Computed values

| Crystal | Symmetry | Case | Theory | Result |
|---|---|---|---|---|
| Cu<sub>2</sub>ZnSiO<sub>4</sub> | No. 12 | - | PBEsol | bulk modulus 162 GPa |
| CoB | No. 62 | -0.8% biaxial strain in the (001) plane | MACE-MPA-0 (machine-learned potential) | lowest optical phonon at the zone centre (negative if imaginary) 185.5 cm⁻¹ |
| Li<sub>2</sub>Ca<sub>2</sub>BrCl<sub>5</sub> | No. 1 | - | HSEsol | calculated smallest direct gap 6.584 eV |
| Si<sub>5</sub>C<sub>3</sub> | No. 121 | - | HSE06 | calculated smallest direct gap 0.921 eV |